{"formula": "Hf2ZrSSe5", "sg": "P3m1, no. 156", "xc": "HSE06+D3(BJ)", "electron effective mass m* [m_e]": 0.45}
{"formula": "Li2SnO3", "sg": "Cmc21", "xc": "mBJ", "electron effective mass m* [m_e]": 0.65}
{"formula": "Ca3SeC3", "sg": "Cmmm", "xc": "PBEsol+D4", "electron effective mass m* [m_e]": 0.36}
{"formula": "CsK2LiCl4", "sg": "Cmmm, no. 65", "xc": "LDA (VWN)", "electron effective mass m* [m_e]": 0.43}